When orthorhombic BaAlSi4O3N5 [Cmc21, no. 36] (at 600 K) is calculated with r2SCAN meta-GGA, the upper cut-off frequency enclosing 50% of the integrated spectral thermal conductivity κ(ω) is 308 cm⁻¹ and the upper cut-off frequency enclosing 90% of the integrated spectral thermal conductivity κ(ω) is 645 cm⁻¹.
We ran r2SCAN meta-GGA on Ba3ZnB5O10(PO4) [Pmn21] (at 300 K) and found that its upper cut-off frequency enclosing 50% of the integrated spectral thermal conductivity κ(ω) is 49 cm⁻¹ and its upper cut-off frequency enclosing 90% of the integrated spectral thermal conductivity κ(ω) is 369 cm⁻¹.
When orthorhombic Ir2S3 [Pbcn, no. 60] (at 300 K) is calculated with r2SCAN meta-GGA, the upper cut-off frequency enclosing 50% of the integrated spectral thermal conductivity κ(ω) is 82 cm⁻¹ and the upper cut-off frequency enclosing 90% of the integrated spectral thermal conductivity κ(ω) is 125 cm⁻¹.
We ran r2SCAN meta-GGA on double perovskite Cs2NaInF6 (at 300 K) and found that its upper cut-off frequency enclosing 50% of the integrated spectral thermal conductivity κ(ω) is 37 cm⁻¹ and its upper cut-off frequency enclosing 90% of the integrated spectral thermal conductivity κ(ω) is 100 cm⁻¹.
We ran r²SCAN+U on cubic CoSc2O4 [Fd-3m, no. 227] (at 600 K) and found that its upper cut-off frequency enclosing 50% of the integrated spectral thermal conductivity κ(ω) is 73 cm⁻¹ and its upper cut-off frequency enclosing 90% of the integrated spectral thermal conductivity κ(ω) is 215 cm⁻¹.
When MgZnNI [Pnma] (at 600 K) is calculated with r2SCAN meta-GGA, the upper cut-off frequency enclosing 50% of the integrated spectral thermal conductivity κ(ω) is 48 cm⁻¹ and the upper cut-off frequency enclosing 90% of the integrated spectral thermal conductivity κ(ω) is 350 cm⁻¹.
We ran r2SCAN meta-GGA on monoclinic LiGaW2O8 [P2/c, no. 13] (at 300 K) and found that its upper cut-off frequency enclosing 50% of the integrated spectral thermal conductivity κ(ω) is 66 cm⁻¹ and its upper cut-off frequency enclosing 90% of the integrated spectral thermal conductivity κ(ω) is 214 cm⁻¹.
We ran r2SCAN meta-GGA on hexagonal Nd3UO6Cl3 [P63/m, no. 176] (at 600 K) and found that its upper cut-off frequency enclosing 50% of the integrated spectral thermal conductivity κ(ω) is 47 cm⁻¹ and its upper cut-off frequency enclosing 90% of the integrated spectral thermal conductivity κ(ω) is 441 cm⁻¹.
When monoclinic CaO2 [C2/c, no. 15] (at 300 K) is calculated with r2SCAN meta-GGA, the upper cut-off frequency enclosing 50% of the integrated spectral thermal conductivity κ(ω) is 144 cm⁻¹ and the upper cut-off frequency enclosing 90% of the integrated spectral thermal conductivity κ(ω) is 261 cm⁻¹.
When alpha-LiAlO2 [R-3m, no. 166] (at 300 K) is calculated with r2SCAN meta-GGA, the upper cut-off frequency enclosing 50% of the integrated spectral thermal conductivity κ(ω) is 212 cm⁻¹ and the upper cut-off frequency enclosing 90% of the integrated spectral thermal conductivity κ(ω) is 472 cm⁻¹.
We ran r2SCAN meta-GGA on monoclinic Pd2P2O7 [C2/c, no. 15] (at 300 K) and found that its upper cut-off frequency enclosing 50% of the integrated spectral thermal conductivity κ(ω) is 49 cm⁻¹ and its upper cut-off frequency enclosing 90% of the integrated spectral thermal conductivity κ(ω) is 138 cm⁻¹.
We ran r²SCAN+rVV10 on orthorhombic K2CoSe2 [Ibam, no. 72] (at 300 K) and found that its upper cut-off frequency enclosing 50% of the integrated spectral thermal conductivity κ(ω) is 34 cm⁻¹ and its upper cut-off frequency enclosing 90% of the integrated spectral thermal conductivity κ(ω) is 86 cm⁻¹.
We ran r²SCAN+rVV10 on trigonal Nb3SBr7 [P3m1, no. 156] (at 300 K) and found that its upper cut-off frequency enclosing 50% of the integrated spectral thermal conductivity κ(ω) is 35 cm⁻¹ and its upper cut-off frequency enclosing 90% of the integrated spectral thermal conductivity κ(ω) is 83 cm⁻¹.
We ran r²SCAN+rVV10 on CdGaSbTe [R3m] (at 300 K) and found that its upper cut-off frequency enclosing 50% of the integrated spectral thermal conductivity κ(ω) is 38 cm⁻¹ and its upper cut-off frequency enclosing 90% of the integrated spectral thermal conductivity κ(ω) is 80 cm⁻¹.
We ran r²SCAN+rVV10 on trigonal Mn2PS6 [P-31m, no. 162] (at 600 K) and found that its upper cut-off frequency enclosing 50% of the integrated spectral thermal conductivity κ(ω) is 100 cm⁻¹ and its upper cut-off frequency enclosing 90% of the integrated spectral thermal conductivity κ(ω) is 209 cm⁻¹.
We ran r²SCAN+rVV10 on Ba2SrCaTe4 [P2/m] (at 600 K) and found that its upper cut-off frequency enclosing 50% of the integrated spectral thermal conductivity κ(ω) is 42 cm⁻¹ and its upper cut-off frequency enclosing 90% of the integrated spectral thermal conductivity κ(ω) is 83 cm⁻¹.
We ran r2SCAN meta-GGA on trigonal MgPdF6 [P-31c, no. 163] (at 300 K) and found that its upper cut-off frequency enclosing 50% of the integrated spectral thermal conductivity κ(ω) is 65 cm⁻¹ and its upper cut-off frequency enclosing 90% of the integrated spectral thermal conductivity κ(ω) is 195 cm⁻¹.
When Sr2Ca2As2O [I4/mmm] (at 600 K) is calculated with r²SCAN+rVV10, the upper cut-off frequency enclosing 50% of the integrated spectral thermal conductivity κ(ω) is 62 cm⁻¹ and the upper cut-off frequency enclosing 90% of the integrated spectral thermal conductivity κ(ω) is 234 cm⁻¹.
When orthorhombic CaAl2S4 [Pnma, no. 62] (at 600 K) is calculated with r2SCAN meta-GGA, the upper cut-off frequency enclosing 50% of the integrated spectral thermal conductivity κ(ω) is 58 cm⁻¹ and the upper cut-off frequency enclosing 90% of the integrated spectral thermal conductivity κ(ω) is 180 cm⁻¹.
When BaSrTa2O7 [Immm] (at 300 K) is calculated with r2SCAN meta-GGA, the upper cut-off frequency enclosing 50% of the integrated spectral thermal conductivity κ(ω) is 76 cm⁻¹ and the upper cut-off frequency enclosing 90% of the integrated spectral thermal conductivity κ(ω) is 303 cm⁻¹.
We ran r2SCAN meta-GGA on tetragonal CdO [I4/mcm, no. 140] (at 300 K) and found that its upper cut-off frequency enclosing 50% of the integrated spectral thermal conductivity κ(ω) is 36 cm⁻¹ and its upper cut-off frequency enclosing 90% of the integrated spectral thermal conductivity κ(ω) is 127 cm⁻¹.
When triclinic Cu2Mg7O9 [P-1, no. 2] (at 300 K) is calculated with r2SCAN meta-GGA, the upper cut-off frequency enclosing 50% of the integrated spectral thermal conductivity κ(ω) is 99 cm⁻¹ and the upper cut-off frequency enclosing 90% of the integrated spectral thermal conductivity κ(ω) is 326 cm⁻¹.
We ran r2SCAN meta-GGA on monoclinic MgB12C2 [C2/c, no. 15] (at 300 K) and found that its upper cut-off frequency enclosing 50% of the integrated spectral thermal conductivity κ(ω) is 153 cm⁻¹ and its upper cut-off frequency enclosing 90% of the integrated spectral thermal conductivity κ(ω) is 422 cm⁻¹.
When tetragonal BaLa2PtO5 [P4/mbm, no. 127] (at 300 K) is calculated with r2SCAN meta-GGA, the upper cut-off frequency enclosing 50% of the integrated spectral thermal conductivity κ(ω) is 57 cm⁻¹ and the upper cut-off frequency enclosing 90% of the integrated spectral thermal conductivity κ(ω) is 297 cm⁻¹.